1. orthorhombic Cd8STe7 in Amm2, orthorhombic, neutral Cd-site vacancy (site 1 of 4), 32-atom cell, from the pure elements: WC (remark: doubtful: it includes the strain energy of another functional's geometry) formation enthalpy 2.48 eV
2. Ta3In in Pm-3n, neutral Ta-on-In antisite, 32-atom cell, Ta-rich: PET-MAD-S 1.6 (machine-learned potential) formation enthalpy -0.32 eV
3. trigonal SrH2S2 in P-3m1, trigonal, neutral S-site vacancy, 45-atom cell, from the pure elements: SCAN+rVV10 (remark: doubtful: it includes the strain energy of another functional's geometry) formation enthalpy 2.38 eV
4. orthorhombic NbWV2S8 in Pmm2, orthorhombic, neutral Nb self-interstitial, 24-atom cell, from the pure elements: PET-OMat-S (machine-learned potential) (remark: doubtful: it includes the strain energy of another functional's geometry) formation enthalpy -1.24 eV